According to r²SCAN+rVV10, one Kr atom in a-TiSi2O6 (static, min.-energy site, 1 cell, d(center–nearest atom) = 3.07 Å in pristine glass, min. contact d(Kr···O) = 3.17 Å) (remark: a learned potential made the glass) has a maximum guest harmonic frequency in the frozen-host approximation of 80 1/cm, a 2nd highest guest harmonic frequency in the frozen-host approximation of 40 1/cm and a 3rd highest harmonic normal-mode frequency of the gas species with the glass network fixed of 30 1/cm.
According to r²SCAN+rVV10, one triplet O2 molecule in a-As2Se3 (saddle point at a single cell's diffusion bottleneck, whose center is 1.57 Å from the closest atom of the guest-free glass, closest contact d(O–As) = 2.91 Å) (remark: a learned potential made the glass; the search can miss sites where the gas takes an electron or reacts; one of the path's saddles is unconfirmed, so the barrier may be too low) has a maximum guest harmonic frequency in the frozen-host approximation of 1530 1/cm, a 2nd highest guest harmonic frequency in the frozen-host approximation of 170 1/cm, a 3rd highest harmonic normal-mode frequency of the gas species with the glass network fixed of 160 1/cm, a 4th highest guest harmonic frequency in the frozen-host approximation of 130 1/cm and a 5th highest guest harmonic frequency in the frozen-host approximation of 110 1/cm.
At the r²SCAN+rVV10 level, one CO molecule in a-GeS2 (saddle point at a single cell's diffusion bottleneck, whose center is 2.85 Å from the closest atom of the guest-free glass, closest contact d(C–S) = 3.21 Å) (remark: a learned potential made the glass; the barrier is only a lower bound for its path) shows a maximum guest harmonic frequency in the frozen-host approximation of 2170 1/cm, a 2nd highest guest harmonic frequency in the frozen-host approximation of 160 1/cm, a 3rd highest harmonic normal-mode frequency of the gas species with the glass network fixed of 110 1/cm, a 4th highest guest harmonic frequency in the frozen-host approximation of 80 1/cm and a 5th highest guest harmonic frequency in the frozen-host approximation of 80 1/cm.
According to r²SCAN+rVV10, one CO2 molecule in borosilicate glass (Si30B8O72 model, Si:B = 15:4) (static geometry at the minimum-energy site of one simulation cell, centre 3.32 Å from the closest atom of the guest-free glass, closest contact O···O = 3.08 Å) (remark: the glass is a bond-switching model) has a maximum guest harmonic frequency in the frozen-host approximation of 2400 1/cm, a 2nd highest guest harmonic frequency in the frozen-host approximation of 1350 1/cm, a 3rd highest harmonic normal-mode frequency of the gas species with the glass network fixed of 640 1/cm, a 4th highest guest harmonic frequency in the frozen-host approximation of 640 1/cm, a 5th highest guest harmonic frequency in the frozen-host approximation of 80 1/cm and a 6th highest guest harmonic frequency in the frozen-host approximation of 70 1/cm.